Calculated properties

Formula	Symmetry	Case	Method	Remark	Vacuum work function [eV]
SnCo<sub>3</sub>Nb<sub>2</sub>	P6<sub>3</sub>/mmc	(10-10) face, slab thickness = 12.9 Å	r2SCAN+rVV10	-	4.33
BaPd2SnSb	P4/nmm	(100) surface, 4.7 Å film	r2SCAN+SOC	-	3.65
B2 GaRh	Pm-3m	(110) face, slab thickness = 8.5 Å	WC	-	4.80
NiV	P4/nmm	(001) face, slab thickness = 10.8 Å	PBEsol+SOC	-	3.86
Ag4Al3	Immm	(100) surface, 6.1 Å film	HSE03	-	4.11
Al<sub>4</sub>Cu<sub>2</sub>Ag	I4mm	(100) face, slab thickness = 4.1 Å	HSEsol	doubtful: the cell's symmetry or starting geometry may have kept it from a lower structure	4.24
NdTe	-	film, in (001) orientation,, approximately 10 Å thick, with Mn on the outermost Nd sites	DFT-r2SCAN	-	4.20
SnCuSb	F-43m	(110) face, slab thickness = 9.1 Å	WC	-	4.49
Ba2RhNi	R3m	(11-20) surface, 4.2 Å film	DFT-PBEsol	-	2.54
AuPd	Pmma	(100) face, slab thickness = 4.7 Å	DFT-PBEsol	-	5.46
In<sub>5</sub>Ni<sub>2</sub>Zr	I4/mmm	(100) face, slab thickness = 8.6 Å	DFT (LDA)	-	4.32
AlTaTi	-	film, in (10-10) orientation,, approximately 8 Å thick, with Ga on the outermost Al sites	DFT-HSE06	-	4.00
PdAu4Ag4	I4/mmm	(110) surface, 12.2 Å film	DFT-PBEsol	-	4.77
ThN	-	film, in (001) orientation,, approximately 13 Å thick, with Zr on the outermost Th sites	DFT-PBEsol	-	2.94
Pb<sub>2</sub>AlHf<sub>5</sub>	-	film, in (101) orientation,, approximately 7 Å thick, with Ge on the outermost Pb sites	DFT-r2SCAN	-	3.67
Bi<sub>4</sub>In<sub>2</sub>Ba<sub>3</sub>	-	film, in (010) orientation,, roughly 7 angstroms thick, using the ordered phase's crystallographic axes, outermost indium atoms replaced by thallium	HSE12s	doubtful: this k-mesh is coarse for a metal	3.37
Ga<sub>2</sub>Rh<sub>2</sub>Ge	P-3m1	(10-10) face, slab thickness = 7.2 Å	DFT-PBEsol	-	4.64
ordered Hf<sub>0.2</sub>Zr<sub>0.8</sub>Zn	P4/mmm	(110) face, slab thickness = 9.3 Å	DFT-PBEsol	-	4.17
PtSrBa	F-43m	(110) face, slab thickness = 5.3 Å	HLE17	-	2.54
InCuAuHf	-	film, in (110) orientation,, film thickness ~9 Å	DFT-HSE06	-	4.61
YRh2B2C	I4/mmm	(100) surface, 5.6 Å film	DFT (LDA)	-	4.54
Ag8Cu	C2/m	(100) surface, 8.7 Å film	DFT-PBEsol	-	4.48
SnV<sub>7</sub>	I4/mmm	(100) face, slab thickness = 6.4 Å	DFT (LDA)	-	4.96
Ni<sub>6</sub>PdCo<sub>3</sub>	P2<sub>1</sub>/m	(010) face, slab thickness = 3.5 Å	DFT-r2SCAN	-	4.78
Ag<sub>2</sub>Te<sub>2</sub>S	C2/m	(010) face, slab thickness = 8.5 Å	DFT-PBEsol	-	4.99
FeNbSe<sub>2</sub>	P2<sub>1</sub>/c	freestanding sheet, 1L	r2SCAN+D3(BJ)	-	4.71
V<sub>4</sub>C<sub>2</sub>PS	P-6m2	(11-20) face, slab thickness = 4.6 Å	DFT (LDA)	-	4.76
MnWTa<sub>2</sub>	P4/mmm	(110) face, slab thickness = 4.4 Å	DFT-r2SCAN	doubtful	4.67
LaSrO<sub>4</sub>	Cm	(010) face, slab thickness = 4.1 Å	TASK	-	4.24
V<sub>2</sub>Ti<sub>3</sub>C<sub>5</sub>	C2/m	(010) face, slab thickness = 6.3 Å	r2SCAN+rVV10	-	4.10
BiSnIn	P3m1	(11-20) face, slab thickness = 8.5 Å	HSE12s	-	4.15
GaRh<sub>2</sub>CaSi	P4/nmm	(100) face, slab thickness = 8.2 Å	BLYP	-	3.60